DFT results

Compound	Space group	System	Theory	Calculated E_gap [eV]	measured
ordered AlP0.5As0.5	R3m, no. 160	-	SCAN	1.7	-
ordered Ge2.5Si0.5N4	Pm, no. 6	+1% uniaxial strain along [010], other dimensions held	AM05	2.5	-
TlBe2BO3F2	R32, no. 155	on the lattice of CsBe2BO3F2	PBEsol	4.5	-
BaCdF4	R-3m	-	LDA	3.7	-
double perovskite LiSr2ReO6	Fm-3m, no. 225	-	r²SCAN	2.1	-
Ti2Ta3Nb3C4	P3m1, no. 156	-	SCAN	0.0	-
rocksalt BaSe	-	-	PBEsol	1.8	band gap 3.7 eV
SiC	P3m1	-1.5% biaxial strain in the (10-10) plane	HSE06	2.6	unstrained SiC (phase not stated): band gap 2.86 eV (single crystal, 300 K, optical absorption)